Simulation summary

Zn4CdS4Se (Cm, No. 8)
functional: r²SCAN
hole effective mass (harmonic mean over directions): 0.393 mₑ
energy relative to the composition-weighted average of Cd5S4Se and Zn5S4Se in their Imm2 forms: 8.907 meV/atom

Ti2GeSiO8 (C2, No. 5)
functional: DFT-LDA
remark: doubtful
hole effective mass (harmonic mean over directions): 2.165 mₑ

Bi3Y2LuO9 (P31m, No. 157)
functional: GGA-PBE
hole effective mass (harmonic mean over directions): 0.592 mₑ
energy relative to the composition-weighted average of BiYO3 and BiLuO3 in their P3m1 forms: 0.460 meV/atom

CuAg3Br4 (P-43m, No. 215)
functional: PW91
hole effective mass (harmonic mean over directions): 0.630 mₑ

TiSiO4 (Pmn21)
functional: GGA-PBE
hole effective mass (harmonic mean over directions): 1.771 mₑ

CsPbI2Br perovskite (P4/mmm)
functional: r²SCAN
hole effective mass (harmonic mean over directions): 0.162 mₑ

GaAl2InO6 (Pm)
functional: GGA-PBEsol
remark: doubtful
hole effective mass (harmonic mean over directions): 2.063 mₑ

Mg8S6SeTe (Cm, No. 8)
functional: GGA-PBEsol
hole effective mass (harmonic mean over directions): 0.549 mₑ

YSc2In3N6 (C2/m)
functional: GGA-PBEsol
remark: doubtful: the gap is so narrow that the bands may be inverted
hole effective mass (harmonic mean over directions): 0.533 mₑ

Mg2SnGe5O8 (Pm, No. 6)
functional: WC
hole effective mass (harmonic mean over directions): 0.911 mₑ

ordered In0.75Ga0.25Se (Pm, No. 6), two-dimensional structure, 2-layer-thick film
functional: PBE+D3(BJ)
hole effective mass (harmonic mean over directions): 2.106 mₑ

ordered In0.5Ga0.5Te (Pm, No. 6), two-dimensional structure, 1L nanosheet
functional: PBE+D3(BJ)
hole effective mass (harmonic mean over directions): 3.530 mₑ

In2AlAs2Sb (Imm2)
functional: r²SCAN
hole effective mass (harmonic mean over directions): 0.088 mₑ

zinc silicate (Zn2SiO4) (Pbam, No. 55)
functional: r2SCAN+D3(BJ)
hole effective mass (harmonic mean over directions): 1.179 mₑ

LiSbO2 (P4mm, No. 99)
functional: DFT-LDA
hole effective mass (harmonic mean over directions): 0.942 mₑ

Al8AsP7 (P3m1)
functional: PBE+D3(BJ)
hole effective mass (harmonic mean over directions): 0.412 mₑ

Y2ScAlO6 (R3, No. 146)
functional: r²SCAN
hole effective mass (harmonic mean over directions): 1.148 mₑ

rhombohedral bismuth telluride, two-dimensional structure, 2-layer-thick film
functional: rev-vdW-DF2
hole effective mass (harmonic mean over directions): 0.280 mₑ

Mg3Se2S (Cmc21, No. 36)
functional: DFT-LDA
hole effective mass (harmonic mean over directions): 0.581 mₑ

LuInAl2O6 (R3, No. 146)
functional: r²SCAN
hole effective mass (harmonic mean over directions): 2.187 mₑ
energy relative to the composition-weighted average of LuAlO3 and InAlO3 in their R3c forms: 14.07 meV/atom

Mg2HfZrO6 (R3, No. 146)
functional: GGA-PBEsol
remark: doubtful
hole effective mass (harmonic mean over directions): 3.049 mₑ

Na2TaNbO6 (R3)
functional: mBJ
remark: doubtful
hole effective mass (harmonic mean over directions): 3.810 mₑ

Ge2SnSi3N8 (Cm)
functional: GGA-PBE
hole effective mass (harmonic mean over directions): 0.766 mₑ
energy relative to the composition-weighted average of GeSi2N4 and GeSn2N4 in their R3m forms: 103.8 meV/atom

2H-MoTe2 (P63/mmc), sheet, 2 layers
functional: GGA-PBE
remark: doubtful
hole effective mass (harmonic mean over directions): 5.869 mₑ

Sc2InGaAl4O12 (P1)
functional: GGA-PBEsol
remark: doubtful
hole effective mass (harmonic mean over directions): 5.234 mₑ

Ge2N2O (Cmc21)
functional: WC
hole effective mass (harmonic mean over directions): 1.452 mₑ

Ga2AlInO6 (Cm, No. 8)
functional: PBEsol+D3(BJ)
remark: doubtful
hole effective mass (harmonic mean over directions): 3.712 mₑ

CdTeMoO6 (P-421m), sheet, 1 layer
functional: SCAN
hole effective mass (harmonic mean over directions): 3.714 mₑ

InGa2Se2S (Cm, No. 8)
functional: GGA-PBE
hole effective mass (harmonic mean over directions): 0.231 mₑ

ordered InTe0.5Se0.5 (R3m, No. 160), two-dimensional structure, 1L nanosheet
functional: DFT-LDA
hole effective mass (harmonic mean over directions): 0.208 mₑ

GaAl2P2As (Cm, No. 8)
functional: PBE+D3(BJ)
hole effective mass (harmonic mean over directions): 0.264 mₑ

SnGeSTe (R3m, No. 160)
functional: r2SCAN+rVV10
remark: doubtful: the gap is so narrow that the bands may be inverted
hole effective mass (harmonic mean over directions): 0.071 mₑ